Computed values

MoO3 [Cmcm], -1% uniaxial strain along [010]
functional: r2SCAN+rVV10
unit cell dimension a: 3.750 Å
cell parameter along the b axis: 13.82 Å
lattice constant c: 3.738 Å
ρ: 4.936 g/cc
average nearest-neighbor distance: 1.793 Å
minimum first-shell distance around Mo: 1.669 Å
lab value: unstrained MoO3 (orthorhombic, Pnma): density 4.71 g/cm³